Calculated properties

Task: estimate the r²SCAN ΔSCF on r²SCAN+rVV10 geometries result for a surface Zr atom (bonded to 6 O, and to O of the adsorbate; 1.6 Å below the adsorbate-free surface's top heavy atom) beside reacted tBuCOOH (split into C5H9O2 (on Zr) and H (on O)) on hydroxylated m-ZrO2(-111) at a bridging OH coverage of 4.5 nm⁻² (surface concentration Γ = 0.75 nm⁻²) (remark: its lab check passed, but had no case like this; other products may be lower; less sure for a transition metal in a compound).
Answer: ΔBE(Zr 3d5/2) vs. the substrate peak -0.02 eV, Zr 3d5/2 BE shift from the substrate line (initial-state part only) -0.15 eV and final-state component of the Zr 3d5/2 CLS (referenced to the substrate line) 0.13 eV